Simulation summary

## monoclinic pentavanadium octasulfide in C2/m, #12, (100)-oriented surface, VS₂ termination above VS₂, from the bulk band edges
DFT (r2SCAN) results
ionization potential (IP): 5.56 eV

## trigonal SrMg₂Bi₂ in P3̄m1, #164, (0001)-oriented surface, Mg termination above Bi, from the bulk band edges
r2SCAN+rVV10 results
ionization potential (IP): 3.89 eV